Calculations on YNi₂ (Fd3̄m, No. 227) with DFT (r2SCAN) yield a shear elastic modulus of 51 GPa and an elastic modulus of 135 GPa.
With r2SCAN+rVV10, we obtain for Nb₂O₃F₃ (Cm, No. 8) a shear elastic modulus of 22 GPa and an elastic modulus of 50 GPa.